First-principles data

[r2SCAN+rVV10] α-cristobalite SiO2(101) surface with 4.9 single silanol groups per nm², band of the bend of OH bonded to Zr (2 modes per cell) at the reacting site before the step Zr-O-H* + Hf(NMe2)4 → Zr-O-Hf(NMe2)3* + HNMe2 (earlier: ZrCl4 binds at O-H and loses Cl as HCl, then H2O replaces the grafted group's Cl with OH, releasing HCl (three times)), 1.6 nm² cell (remark: such values missed their lab check in r2SCAN+rVV10; less sure, as it couples to atoms that were held): harmonic frequency ω of the band's lowest-frequency mode = 619 cm⁻¹, ω_harm (highest mode of the band) = 645 cm⁻¹